HfO$_{2}$ (monoclinic, (001) orientation) on SiO$_{2}$ (amorphous), Si atom (bonded to 4 O at 1.58 to 1.73 Å; 2.6 Å from the defect's centre; 0.7 Å into the amorphous SiO2 from the interface) at an O vacancy (charge +2; 1.9 Å into the amorphous SiO2 from the interface) in a stack
functional: PBEsol ΔSCF on HSE06 geometries
remark: atoms' shifts narrowly missed their lab check; one small model of the interface; includes a wider rearrangement of the stack; the frozen core made Si's shifts 12% too large in test molecules
final-state contribution to the Si 2p core-level shift relative to the same atom without the defect: -0.06 eV